1. Ti3Co5 (Pbam), neutral Ti vacancy (10-fold site), 32-atom cell: r2SCAN meta-GGA (remark: doubtful: two programs disagree under PBEsol) total magnetic moment per cell 17.75 μB